{"formula": "(010) double perovskite MgLa2ZrO6 surface", "case": "5.8 Å slab", "xc": "GGA-PBEsol", "ionization potential [eV]": 5.18}
{"formula": "(11-20) MgCd4Se2Te3 surface", "sg": "No. 160", "case": "6.7 Å slab", "xc": "GGA-PBEsol", "ionization potential [eV]": 5.48}